* 7.6×10²⁰ cm⁻³ O-doped SiC (polytype 3C, F-43m, Si-site dopant fraction 1.56%), periodic array of neutral dopants, at the undoped r2SCAN lattice, site symmetry mm2: r2SCAN (remark: not checked against measurements) avg. NN bond length at the O atom 2.007 Å, shortest nearest-neighbour bond length at the oxygen atom 1.554 Å, maximum O–ligand bond length 2.460 Å, O offset from the regular lattice position 0.47 Å, magnetic moment per dopant atom 2 μ_B, average first-nearest-neighbor (1NN) distance at the host site prior to substitution 1.887 Å